DFT results

formula	symmetry	theory	result
monoclinic GeNTe	No. 12	r²SCAN+rVV10 shifted to the HSE06 gap	refractive index at 589 nm 2.45
rhombohedral strontium nickel rhodium oxide (Sr3NiRhO6)	No. 167	r²SCAN+U shifted to the HSE06 gap	refractive index at 589 nm 1.12
Ag3(CO3)2	P-1	r²SCAN+rVV10 shifted to the HSE06 gap	refractive index at 589 nm for light polarized nearly perpendicular to the ab plane 0.68; RI at 589 nm (vibration direction 31° from a) 1.84; refractive index at 589 nm in a direction 34° from the b axis 2.25
orthorhombic Fe3P6O20	No. 20	r²SCAN+U shifted to the HSE06 gap	refractive index at 589 nm 1.15
C28H8F10S4	P-1	r²SCAN+rVV10 shifted to the HSE06 gap	refractive index at 589 nm 2.98
cubic radium plutonium americium oxide (Ra2PuAmO6)	No. 225	r²SCAN shifted to the HSE06 gap	refractive index at 589 nm 1.34
tetragonal CsAuBr2Cl	No. 139	r²SCAN+rVV10 shifted to the HSE06 gap	refractive index at 589 nm 1.50
orthorhombic zinc cobalt plutonium oxide (ZnCoPu2O8)	No. 65	r²SCAN+U shifted to the HSE06 gap	refractive index at 589 nm 2.85
rhombohedral lithium plutonium chloride (Li3PuCl8)	No. 166	r²SCAN+rVV10 shifted to the HSE06 gap	refractive index at 589 nm (E ⊥ c) 1.56; refractive index for 589 nm light polarised parallel to the c-axis 1.80
monoclinic potassium thallium osmium oxide (K2Tl2OsO6)	No. 12	r²SCAN shifted to the HSE06 gap	refractive index at 589 nm 2.17
hexagonal Zr2I3Cl3	No. 189	r²SCAN+rVV10 shifted to the HSE06 gap	refractive index at 589 nm 1.69
monoclinic potassium copper osmium chloride (KCuOsCl6)	No. 5	r²SCAN+rVV10 shifted to the HSE06 gap	refractive index at 589 nm 1.15
orthorhombic yttrium titanium oxide (Y3Ti4O12)	No. 62	r²SCAN+U shifted to the HSE06 gap	refractive index at 589 nm 2.18
triclinic Rb2IBr8	No. 2	r²SCAN+rVV10 shifted to the HSE06 gap	refractive index at 589 nm 2.11
monoclinic silver magnesium palladium fluoride (AgMgPdF6)	No. 15	r²SCAN shifted to the HSE06 gap	nb(589 nm) 1.07; refractive index at 589 nm at 30° to the c axis 1.20; RI at 589 nm (vibration direction 30° from a) 2.05
orthorhombic Ca2GeTe3	No. 71	r²SCAN+rVV10 shifted to the HSE06 gap	refractive index at 589 nm 3.42
KFe2PdCl8	C2/m	r²SCAN+U+rVV10 shifted to the HSE06 gap	refractive index at 589 nm 1.48; direct absorption coefficient at 589 nm 15 per μm
trigonal cerium molybdenum fluoride (CeMoF6)	No. 149	r²SCAN+U shifted to the HSE06 gap	refractive index at 589 nm (E ⊥ c) 1.50; refractive index for 589 nm light polarised parallel to the c-axis 1.52
monoclinic bismuth palladium chloride (BiPdCl6)	No. 12	r²SCAN+rVV10 shifted to the HSE06 gap	refractive index at 589 nm 1.46
monoclinic chromium rhenium oxide (CrRe2O8)	No. 12	r²SCAN+U+rVV10 shifted to the HSE06 gap	refractive index at 589 nm 1.69
monoclinic indium neptunium bromide (In3NpBr7)	No. 8	r²SCAN+rVV10 shifted to the HSE06 gap	RI at 589 nm (vibration direction 3° from a) 2.04; nb(589 nm) 2.20; refractive index at 589 nm for light polarized nearly perpendicular to the ab plane 2.38
Ag3(AsF6)F6	P-1	r²SCAN shifted to the HSE06 gap	refractive index at 589 nm 1.88
monoclinic rubidium gold bromide (RbAuBr3)	No. 12	r²SCAN+rVV10 shifted to the HSE06 gap	refractive index at 589 nm 1.81
orthorhombic strontium vanadium oxide (SrV3O9)	No. 20	r²SCAN shifted to the HSE06 gap	refractive index at 589 nm 1.51